Computed values

According to PBEsol, orthorhombic PbGe₂S₆ [Fdd2] has a volume of 27.1 Å³/atom.
At the PBEsol level, rhombohedral magnesium germanium nitride (MgGeN₂) [R3m] shows an elastic constant C33 of 299.6 GPa, an elastic constant C44 of 51.70 GPa, a Poisson's ratio (Hill average) of 0.284, a longitudinal speed of sound in a polycrystal of 7.299 km/s, a transverse speed of sound in a polycrystal of 4.007 km/s and an elastic Debye temperature of 581.3 K.